First-principles data

compound; symmetry; theory; result
La3Mg2Au3Tl; Amm2, #38; r²SCAN; states at Fermi level with spin-orbit coupling 0.66 per eV per atom
HfZr5N5; C2/m, #12; r²SCAN; "states at Fermi level with spin-orbit coupling 0.40 per eV per atom; cohesive energy with spin-orbit coupling 7.05 eV/atom"
Mn3VTe8; R-3m, #166; r2SCAN+rVV10; states at Fermi level with spin-orbit coupling 0.40 per eV per atom
Ba3Bi4O12; Im-3m; r²SCAN; states at Fermi level with spin-orbit coupling 0.08 per eV per atom
La6Ir2O; P21/c; r²SCAN; "states at Fermi level with spin-orbit coupling 0.73 per eV per atom; cohesive energy with spin-orbit coupling 5.42 eV/atom"
CaAuSn; F-43m, #216; r²SCAN; states at Fermi level with spin-orbit coupling 0.63 per eV per atom
HgBiSb; I4mm; r2SCAN+rVV10; states at Fermi level with spin-orbit coupling 0.33 per eV per atom
Rh3Te4; C2/m; r²SCAN; states at Fermi level with spin-orbit coupling 0.42 per eV per atom
RbAuBr5; C2/c, #15; r2SCAN+rVV10; states at Fermi level with spin-orbit coupling 0.05 per eV per atom
WMo2O8; P-3m1, #164; r2SCAN+rVV10; states at Fermi level with spin-orbit coupling 0.24 per eV per atom
BaCaPtAl; R3m, #160; r2SCAN+rVV10; states at Fermi level with spin-orbit coupling 0.75 per eV per atom
WCoP2; P63/mmc, #194; r²SCAN; "states at Fermi level with spin-orbit coupling 0.47 per eV per atom; cohesive energy with spin-orbit coupling 5.23 eV/atom"
Bi2Ir2O7; Fd-3m; r²SCAN; states at Fermi level with spin-orbit coupling 0.34 per eV per atom
La4Ir2Te; R-3m, #166; r2SCAN+rVV10; states at Fermi level with spin-orbit coupling 0.39 per eV per atom
MgTaIr2; I4/mmm; r²SCAN; "states at Fermi level with spin-orbit coupling 0.23 per eV per atom; cohesive energy with spin-orbit coupling 6.17 eV/atom"
Sc12Fe6Sn; Im-3, #204; r²SCAN; states at Fermi level with spin-orbit coupling 0.86 per eV per atom